Computed values

According to PBE0-D3(BJ)//ωB97X-D3(BJ), the gas-phase dissociative electron attachment e⁻ + SiCl(NMe2)3 → SiCl(NMe2)2 + NMe2⁻ (remark: not checked against measurements) has a thermochemical threshold energy at 0 K of 3.58 eV.